DFT results

MoCu2 (I4/mmm)
functional: MACE-MPA-0 (machine-learned potential)
cell volume per atom: 13.3 Å³/atom

Fe₃Cd₂B₂ (Cmmm), on the lattice of Fe3Al2B2
functional: PBEsol+DMFT
largest long-lived d-shell local moment in the paramagnetic state: 1.377 Bohr magnetons
maximum instantaneous local moment of a d shell: 2.007 Bohr magnetons
effective mass enhancement: 2.522

AuSb3O6 (P2/m), at 5 GPa
functional: TASK
calculated band gap: 0.79 eV

cristobalite-like germanium(IV) selenide (I4̄2d)
functional: HSE06
calculated Eg (direct): 2.840 eV
lab value: GeSe2 (P21/c): band gap = 2.5 eV (crystalline)